- the gas-phase protolysis ScBr3 + CH3SH → Sc(CH3S)Br2 + HBr: ωB97X-D3(BJ) ΔrS(298 K, 1 bar) -6.9 J/(mol K), zero-point energy correction to the reaction enthalpy -5.8 kJ mol⁻¹
- ZrC (zirconium carbide) (Fm-3m), Au-on-C substitution (AuC), Δμi ≤ 0 and vacancy E_f ≥ 0 as the only bounds on the rich limits, no limits from other compounds: optB86b-vdW on r2SCAN geometries (remark: not checked against measurements) heat of solution of bulk gold at the Zr-rich limit 2.56 eV, heat of solution of bulk gold at the C-rich limit 3.74 eV
- interstitial B near the interface of amorphous Al2O3 on amorphous InGaZn4O7, 1.2 Å into the amorphous InGaZn4O7 from interface 1, bonded to 3 O at charge +3, bonded to 3 O at charge +1: TASK (remark: one site in one model; one charge is only metastable; not converged with the cell's size; its depth differs with its charge; the same calculation in HSE06 missed its lab check) thermodynamic transition level ε(+3/+2) relative to the valence band maximum of amorphous InGaZn₄O₇ 3.84 eV
- bare Ge(100), with buckled dimers (p(2×2)), one impact of a neutral 50 eV Ar atom, incident along the normal, on a line that passes 0.78 Å from Ge 3.0 Å below the top and 1.28 Å from Ge 4.4 Å below the top, slab at 0 K: r2SCAN molecular dynamics (remark: not checked against measurements; not converged with the k-mesh; one trajectory, not a mean) N_broken, slab bonds still broken between remaining atoms after relaxing 18, number of bonds formed in the slab between the remaining atoms after relaxation 24
- hydroxylated α-cristobalite SiO₂(101) (single silanols, 4.9 OH/nm²), band of the skeletal bend at CH bonded to two C and Hf (the lower in wavenumber of 2 such; 4 modes per cell) at the reacting site before the step O-Hf(C5H5)2Cl* + H2O → O-Hf(C5H5)2(OH)* + HCl (earlier: HfCp2Cl2 binds at O-H and loses Cl as HCl), simulation cell of 1.6 nm²: PBEsol (remark: not checked against measurements; rough, from few k-points) integrated IR absorption intensity per cell, summed over both in-plane polarisations 16 km/mol
- *CH₃CH₂OH → *CH₂CH₂OH + *H on CH₂CHCH₂*-precovered Ru(0001), 2.9 CH₂CHCH₂* nm⁻², A = 1.02 nm²: r2SCAN+rVV10//rev-vdW-DF2 (remark: the same calculation in rev-vdW-DF2 missed its lab check on clean surfaces' barriers) energy barrier for the surface reaction from the adsorbed initial state 0.77 eV, reverse barrier referenced to the products adsorbed separately 1.11 eV
- hydroxylated monoclinic HfO₂(-111) surface (2.3 terminal OH/nm², 2.3 bridging OH/nm²), C atom (bonded to O and Co; C-O 1.14 Å, C-Co 1.78 Å) of intact adsorbed Co(CO)3(NO), coverage = 0.76/nm2: r2SCAN ΔSCF on r2SCAN+rVV10 geometries (remark: not checked against measurements; a bond of the surface opens) ΔEIS(C 1s) relative to C bonded to O and Co in gaseous Co(CO)₃(NO) -0.56 eV
- ZnO (zinc oxide), S diffusing interstitially, path: the lowest for long-range travel within one plane, charge +2: r2SCAN (remark: a rival form or path lies close; not checked against measurements) migration barrier at a hydrostatic volumetric strain of -1.5% 0.789 eV, migration barrier at a hydrostatic volumetric strain of +1.5% 0.942 eV, activation energy for migration under -2% biaxial strain in the (001) plane 0.720 eV, minimum hopping barrier among orientations at ε = -1% under uniaxial stress σ ∥ [100] 0.876 eV, minimum hopping barrier among orientations at ε = +1% under uniaxial stress σ ∥ [100] 0.896 eV